Calculated properties

DFT-r2SCAN gives CeCu2Ge2(100) [I4/mmm, no. 139] (4.2 Å thick layer) an average DOS within approximately ±0.2 eV of the Fermi level of 1.711 states/eV per atom, a degree of spin polarisation around EF of 82.05 % and a maximum site-projected spin moment of 0.824 μB.
DFT-PBEsol predicts that the (010) surface of TlVO3 [Pbcm] (5.5 Å film) has a calculated electronic band gap of 3.10 eV.
DFT-PBEsol predicts that a neutral nitrogen vacancy defect (site 1 of 2) in Ti4CN3 [Cmmm, no. 65] (32-atom host supercell, chemical potentials taken from the elemental phases) has a formation energy E_f of 2.90 eV.
DFT (LDA) gives As3P(10-11) [R-3m, no. 166] (5.4 Å thick layer) a calculated electronic band gap of 0.00 eV.
DFT-r2SCAN predicts that ordered Si0.25Ge0.75C [P-43m, no. 215] has a transverse wave speed cT in a polycrystalline solid of 5.662 km/s and a θD from the mean sound velocity of 819.6 K.
DFT-PBE predicts that a (0001) thin film of Al (about 7 Å thick, with cobalt in place of the outermost aluminum) (remark: doubtful) has a magnetic moment per atom of 0.53 μB per atom.
DFT-r2SCAN predicts that germanium at the silicon position in FeB-type TiSi [Pnma, no. 62] (1 of 16 replaced) (remark: doubtful: it includes the strain energy of another functional's geometry) has a ΔE_sub of 0.39 eV.
PET-OMat-S (machine-learned potential) predicts that YLuN2 [P4/mmm, no. 123] has a formation enthalpy of -1.85 eV atom⁻¹.
DFT-PBE predicts that a (001) film of SrS (about 12 Å thick) has a calculated smallest direct gap of 2.563 eV.
PET-OMat-S (machine-learned potential) gives CoFe(11-20) [P-6m2, no. 187] (3.7 Å thick layer) (remark: not the ground state) a surface energy σ of 2.42 J m-2.
DFT-PBEsol gives a (11-20) thin film of LiPd (with a thickness of about 10 Å) a calculated electronic band gap of 0.00 eV.
DFT-r2SCAN predicts that ordered Ge0.25Si0.75(010) [Pmc21, no. 26] (H-terminated 20.1 Å slab) has a valence band maximum below the vacuum level of 4.46 eV.
DFT-r2SCAN gives the (001) surface of rock-salt PbSe [Fm-3m] (15.4 Å film) an E_vac − E_CBM of 3.61 eV. In the lab, PbSe (Fm-3m) shows an electron affinity of 4.2 eV.
HSE06@PBE predicts that Cd2ZnSeTe2 [P3m1, no. 156] has a calculated widest gap in the density of states around EF of 1.151 eV and a calculated ε(lowest unoccupied) − ε(highest occupied) of 1.151 eV.
DFT-PBEsol gives neutral copper in an interstitial position in MoSi2C3 [P3m1, no. 156] (24-atom host supercell) an average DOS within approximately ±0.4 eV of the Fermi level of 0.312 states/eV per atom.
DFT-PBE gives Ba2PbZn3O6 [C2, no. 5] a calculated electronic band gap of 2.45 eV.